{"compound": "wurtzite zinc(II) oxide", "system": "substitutional copper on the zinc site (Cu_Zn), charge +1, spin 1, about C1 symmetry, nucleus: Zn with 4 O at 1.95 to 2.05 Å, 3.22 Å from the atom with the most spin", "method": "r2SCAN on HSE06 geometries", "eQV_zz/h (⁶⁷Zn) [MHz]": 14.5, "Voronoi atomic spin population ρ [electrons]": 0.007}
{"compound": "monoclinic IGZO", "space_group": "#10", "system": "substitutional chromium on the gallium site (Cr_Ga), Ga and Zn ordered in rows, charge +2, spin 1/2, about Cs symmetry, nucleus: Zn with 4 O at 1.95 to 2.02 Å, 3.31 Å from the atom with the most spin, mean of 2 alike", "method": "hybrid DFT (HSE06)", "eQV_zz/h (⁶⁷Zn) [MHz]": -7.88, "EFG asymmetry parameter η": 0.66, "Voronoi atomic spin population ρ [electrons]": 0.002, "atomic s spin population ρ_s (PAW sphere) [electrons]": 0.001, "N_p↑ − N_p↓ in the atom's PAW sphere [electrons]": 0.001}